{"compound": "ZrO2:Sc (6.25 cat%) in the monoclinic P21/c phase with compensating V_O on 1.56% of sites", "system": "clamped to the polar phase's (111) plane at +3% biaxial strain, in its own lowest orientation, one quasi-random Zr30Sc2O63 cell", "method": "GGA-PBEsol", "remark": "not checked against measurements", "one third of the trace of the static dielectric tensor at fixed strain": 22.0, "zero-frequency out-of-plane permittivity, strain-clamped, with long axis roughly 55° and twofold axis roughly 55° from the film normal and the normal in the obtuse monoclinic angle": 22.1, "direction-averaged optical permittivity": 5.39, "smallest principal component of the clamped static dielectric tensor": 18.1, "median principal value of the static relative permittivity tensor, constant strain": 23.0, "largest principal static relative permittivity ε^S": 24.8}
{"compound": "an isolated pair of neutral F and Ge atoms", "system": "lowest electronic state found, the interaction energy over the bare nuclei's repulsion", "method": "scalar-relativistic r2SCAN", "remark": "not checked against measurements", "screening function at an interatomic distance of 0.15 Å": 0.350, "screening function at an interatomic distance of 0.2 Å": 0.267, "screening function at an interatomic distance of 0.25 Å": 0.212, "screening function at an interatomic distance of 0.3 Å": 0.170, "screening function at an interatomic distance of 0.35 Å": 0.134, "screening function at an interatomic distance of 0.4 Å": 0.106}
{"compound": "two-atom system of uncharged C and Ge in free space", "system": "lowest electronic state found, positive if the Ge end is positive", "method": "scalar-relativistic r2SCAN", "dipole moment at a separation of 1.5 Å [D]": 1.15}
{"compound": "gaseous ZrCp(NH2)⁺", "system": "doublet, cation of: amido(cyclopentadienyl)zirconium", "method": "ωB97X-D3(BJ)", "vibrational zero-point energy [eV]": 2.960}
{"compound": "reaction Ti(CH3CH(CH3)OH)(CH3CH(CH3)O)(NH2)* → Ti(CH3CH(CH3)O)(NH2)* + CH3CH(CH3)OH* on N/Ti-terminated TiN(100)", "method": "harmonic transition-state theory on optB88-vdW//rev-vdW-DF2", "remark": "the same calculation in rev-vdW-DF2 missed its lab check on barriers", "200 °C forward rate constant, log10(k/s⁻¹)": 9.9, "300 °C forward rate constant, log10(k/s⁻¹)": 10.4, "400 °C forward rate constant, log10(k/s⁻¹)": 10.8, "base-10 logarithm of the per-site reverse rate constant in s⁻¹ at 300 °C and unit coverages": 10.6}
{"compound": "cubic AlAs", "system": "Ti-on-Al substitution", "method": "DD-RSH-CAM", "remark": "this method missed its lab check on levels", "300 K emission peak width (FWHM) for capture of a VBM hole by the -1 charge state [eV]": 0.24}
{"compound": "gas-phase dissociative electron attachment e⁻ + InMeF → InMe + F⁻", "method": "B2GP-PLYP-D3(BJ)//ωB97X-D3(BJ)", "remark": "not checked against measurements", "thermodynamic threshold (T = 0 K) [eV]": 0.24}
{"compound": "wurtzite GaN", "system": "Os-on-Ga substitution, net spin 0 μB at charge +1 and 1 μB at charge 0", "method": "DD-r2SCAN", "remark": "such values missed their lab check", "Franck–Condon energy E_FC in final charge state +1, from the ground-state geometry of initial charge state 0 [eV]": 0.70, "HR factor, q = +1, starting at the q = 0 geometry": 20, "effective harmonic phonon energy of the q = +1 potential energy curve in the +1/0 configuration coordinate diagram [meV]": 30, "Franck–Condon energy E_FC in final charge state 0, from the ground-state geometry of initial charge state +1 [eV]": 0.63, "HR factor, q = 0, starting at the q = +1 geometry": 18, "effective harmonic phonon energy of the q = 0 potential energy curve in the +1/0 configuration coordinate diagram [meV]": 29}